## bixbyite In2O3 [Ia-3], C_{O}-Ga_{In}, charge +3, spin 1/2, on the In site with 6 O at a mean 2.19 Å, about C1 symmetry, nucleus: In with 5 O at 2.09 to 2.31 Å, 3.4 Å from the atom with the most spin
r²SCAN on HSE06 geometries results
remark: probably depends on the cell's size
quadrupole coupling eQVzz/h of ¹¹⁵In: 215 MHz
net spin on the atom (in its Voronoi cell): 0.011 electrons